Calculated properties

| crystal | symmetry | system | functional | remark | result | expt. |
|---|---|---|---|---|---|---|
| BiSbSeTe2 | R3m | sheet, 2 layers | HSEsol | - | calculated energy gap 0.71 eV | - |
| CaF2 | Fm-3m | O substituting for F, 1 in 32 | PBEsol | - | unit cell dimension a 5.425 Å; average distance from the dopant site to its 4 nearest neighbors 2.367 Å; volume change per atom 0.277 % | - |
| Zr₃Hf | P-6m2, No. 187 | (11-20) facet, 7.9 Å film | PBE | doubtful: it includes the strain energy of another functional's geometry | surface formation energy 1.70 J m⁻² | - |
| B₂PN | - | free-standing 2D crystal | MACE-MPA-0 (machine-learned potential) | doubtful: the cell and its end members may not have kept one structure | E_mix (reference: BN and BP sheets of the same type) 428.0 meV atom⁻¹ | - |
| NbVC₂ | P4/mmm, No. 123 | (110) facet, 4.4 Å film | PBEsol | doubtful: it includes the strain energy of another functional's geometry | surface formation energy 1.73 J m⁻² | - |
| Sn₂SbS₂I₃ | Cmc2₁, No. 36 | free-standing 2D crystal, 2 layers | rev-vdW-DF2 | - | conduction band minimum below the vacuum level 4.56 eV | - |
| SnCoSc | Fmmm, No. 69 | Ni_Co, 25% Ni | PBE | - | unit cell dimension a 5.438 Å; unit cell dimension b 8.633 Å; unit-cell parameter c 9.235 Å; average distance from the dopant site to its 10 nearest neighbors 2.732 Å; volume change per atom 0.256 % | - |
| GaSb (gallium antimonide) | - | Si_Sb, 1 in 16 | MACE-MPA-0 (machine-learned potential) | - | substitution energy 0.62 eV | - |
| WSSe | R3m, No. 160 | free-standing 2D crystal, 1 layer | PET-OMat-S+D3(BJ) (machine-learned potential) | - | cleaving energy 0.55 J m⁻² | - |
| YSc2N3 | Immm | (010) surface, 6.9 Å film | PBEsol | - | mean nearest-neighbor separation 2.238 Å; extent of the slab's atomic coordinates along the surface normal 4.625 Å; shortest interatomic distance d_min 2.205 Å | - |
| MnFeV2O7 | C2 | - | r2SCAN+rVV10 | - | largest single-site spin moment (m_max) 3.970 Bohr magnetons | - |
| β-GaSe | P63/mmc | neutral Ga-on-Se antisite, 32-atom cell, Se-rich | MACE-MPA-0+D3(BJ) (machine-learned potential) | - | formation energy 3.89 eV | - |
| CrO₃ (chromium(VI) oxide) | Ama2, No. 40 | N_O (site 2 of 3), 16.7% N | rVV10 | - | total spin magnetic moment of the cell 1 Bohr magnetons; largest single-site spin moment (m_max) 0.433 Bohr magnetons | - |
| Nb₂Se₃ | P2₁/m, No. 11 | - | RPBE | doubtful: it includes the strain energy of another functional's geometry | enthalpy of formation -0.78 eV atom⁻¹ | - |
| MgO (magnesia) | - | (110) facet, 16.5 Å film | PBE+D3(BJ) | - | conduction band minimum below the vacuum level 2.56 eV | MgO (rocksalt, Fm-3m): electron affinity = 0.85 eV (300 K) |
| GaAl₂B₃P₆ | Cm, No. 8 | - | PBE | - | average distance from Ga to its 4 nearest neighbors 2.303 Å; average distance from Al to its 4 nearest neighbors 2.298 Å | - |
| Ga4TeSeS2 | - | sheet | WC | - | E_mix (reference: Ga₂SeS and Ga₂TeS sheets of the same type) 2.634 meV atom⁻¹ | - |
| NbMo2 | Fmmm | - | PBEsol | - | unit cell dimension a 3.167 Å; unit cell dimension b 4.507 Å; unit-cell parameter c 13.42 Å; theoretical density 9.872 g cm⁻³; mean nearest-neighbor separation 2.703 Å; shortest interatomic distance d_min 2.678 Å | - |
| SnGeS2Se2 | Pm | sheet, 1 layer | PBEsol | doubtful | ionization energy 6.12 eV | - |
| rutile stannic oxide | - | (001) facet, 4.9 Å film | PBE | - | conduction band minimum below the vacuum level 5.81 eV | SnO2 (P42/mnm): electron affinity = 4.8 eV |
| Pt₂B | P6₃/mmc, No. 194 | (10-10) facet, 7.6 Å film | PBE | - | mean nearest-neighbor separation 2.140 Å; extent of the slab's atomic coordinates along the surface normal 6.897 Å; shortest interatomic distance d_min 2.090 Å | - |
| Al₄InP₅ | R3m, No. 160 | (11-20) facet, 3.9 Å film | PBE+D3(BJ) | - | conduction band minimum below the vacuum level 3.93 eV | - |
| ScAlN2 | R3m | neutral Al interstitial, 28-atom cell, from the pure elements | r²SCAN | - | formation energy 3.18 eV | - |
| NbSSe | - | V_S⁰ in a sheet, 36-atom cell | PBEsol | - | out-of-plane distance between the outermost atoms 3.288 Å; mean outward displacement of first-shell atoms from the defect site 0.243 Å; greatest distance moved by any host atom 0.601 Å | - |